crystal & system & functional & remark & Ta 4f7/2 BE (vs. E$_F$, one-point calibration to experiment) [eV] \\
\hline
clean (100) facet of the cubic polymorph of TaN (distorted structure) & surface Ta atom (bonded to 5 N, and to F of the adsorbate; 0.5 Å below the adsorbate-free surface's top heavy atom) beside reacted CH3F (split into CH3 (on Ta) and F (on Ta)), surface concentration Γ = 0.65 nm⁻² & RPBE ΔSCF on r²SCAN+rVV10 geometries & its lab check passed, but had no case like this; the thin slab distorts; the surface is metastable, as it has a lower form; the slab is probably too thin, so it may be 0.4 eV off; its calibration, in a metal, may not carry over; other products may be lower & 24.24 \\